crystal  system  method  remark  E_FS^seg, bulk NiAl interstitial site to AlN fracture surface (negative if bound) [eV]
B in an interstitial site at the N-terminated wurtzite-AlN(000-1)/NiAl(110) coincidence interface  interfacial solute density of one atom per 0.93 nm², 8:11 surface cells in coincidence at 12.4°, AlN side strained by 3.7% and -2.7%  DFT-r2SCAN  not checked against measurements; an idealized interface, with no sites tried inside the AlN; the fracture surfaces are metastable; the conductor would break within itself first; includes a transfer of charge that parted faces wouldn't have  -6.94